First-principles data

rock-salt calcium selenide, (001) face, slab thickness = 14.7 Å by LDA (remark: doubtful: it includes the strain energy of another functional's geometry) -> surface energy σ 0.55 J m⁻²